Computed values

Crystal, Symmetry, System, Functional, Remark, Result
bixbyite In2O3, -, "Bi-on-In substitution, C2-symmetric In site, charge +2, no free-carrier scattering", HSE06 (partly with r²SCAN force constants) + T-matrix and Boltzmann transport, the same calculation in r2SCAN missed its lab check on dopants that give free carriers; the defect's scattering is probably a little low, lattice thermal conductivity at 300 K (1e17 defects/cm³) 12.8 W/(m K); lattice thermal conductivity at 300 K (1e18 defects/cm³) 12.7 W/(m K); lattice thermal conductivity at 300 K (1e19 defects/cm³) 12.6 W/(m K); lattice thermal conductivity at 300 K (1e20 defects/cm³) 11.7 W/(m K); lattice thermal conductivity at 300 K (1e21 defects/cm³) 8.19 W/(m K)
polar orthorhombic (Pca21) Hf0.5Zr0.5O2 with Ga on 3.12% of the cation sites and F on 1.56% of the anion sites, -, "stress-free, one quasi-random Zr16Hf15GaO63F cell, single domain, axis 1 the long one and 3 along the polarization as counted from fluorite", DFT-r2SCAN, not checked against measurements, elastic constant C44 85 GPa; elastic constant C55 81 GPa; elastic constant C66 121 GPa
the aqueous oxidation of the Ge-Ge bond of GeH3-GeH3 (a cluster model of germanium) by H2SO5, -, "3 further explicit waters, etchant at 1 mol/L, its parts already together, one-step oxidation", ωB97M-V/SMD//B3LYP-D4, "this method missed its lab check; the change with temperature is unreliable; B3LYP-D4 and ωB97M-V disagree, so the saddle may be misplaced; probably too high, as this functional overestimates saddles with a long O-O bond; ωB97M-V's barriers for Ge and SiGe are far above those from measured etch rates", "Gibbs energy barrier at 80 °C (largest rise from the reactants or any minimum reached first) 162.0 kJ/mol; log10 of the Eyring rate per bond in s⁻¹ (80 °C, 1 mol/L of preassociated etchant) -11.1; Gibbs energy barrier at 130 °C (largest rise from the reactants or any minimum reached first) 169.8 kJ/mol; log10 of the Eyring rate per bond in s⁻¹ (130 °C, 1 mol/L of preassociated etchant) -9.1"
bare non-crystalline HfO2, -, "O atom (in C2H3O2; bonded to C, and to Hf of the surface) of reacted acetic acid (split into C2H3O2 (on Hf) and H (on O)), coverage 0.84 per nm²", r²SCAN+rVV10, "one small patch, and a learned potential made the glass; other products may be lower", bond length O-C 1.31 Å; bond length O-Hf (to the surface) 2.01 Å; height above the adsorbate-free surface's top heavy atom 0.2 Å
WO3, "P2_1/c, #14", "interstitial Pt atom, with the pure elements as reservoirs", rev-vdW-DF2 with HSE06 band edges, a lower state may be missing; not checked against measurements, formation energy with Fermi level in mid gap -0.47 eV; most stable charge with Fermi level in mid gap 4 e
α-cristobalite SiO2(101) with 4.9 single silanols per nm², -, "band of the Si-O stretch of OH bonded to Si (mixed with the motion of the slab's own bonds; one mode per cell) at the reacting site after the step O-HfBr3* + H2S → O-HfBr2(SH)* + HBr (earlier: HfBr4 binds at O-H and loses Br as HBr), 1.6 nm² cell", r²SCAN+rVV10, such values missed their lab check in r2SCAN+rVV10; the product may have lower forms, harmonic wavenumber 949 cm-1; harmonic wavenumber with D in place of H 956 cm-1
amorphous In-Ga-Zn oxide (In:Ga:Zn = 3:2:1), -, "O atom (bonded to 3 In and 1 Zn; 2.88 Å from the defect) at interstitial H (charge +1; as a hydroxyl; nearest metals In at 2.5 Å, In at 2.5 Å, In at 2.6 Å, In at 3.1 Å and Ga at 3.3 Å)", DFT-r2SCAN, "not checked against measurements; a learned potential made the glass; without the cell's charged background, about 0.2 eV higher per unit of positive charge; with the core hole its sign may differ", initial-state O 1s binding-energy shift (relative to its element's mean in the defect-free film) 0.33 eV; initial-state O 1s binding-energy shift (relative to the same atom without the defect) 0.07 eV
GaAs, -, "Ru-on-Ga substitution, in its lowest form at each charge", DFT-HSE06, the spin is unsure, transition level above valence band (0/-1) 1.06 eV; pressure coefficient of the transition level's height above the valence band (0/-1) 12 meV/GPa; pressure coefficient of the transition level's depth below the conduction band (0/-1) 105 meV/GPa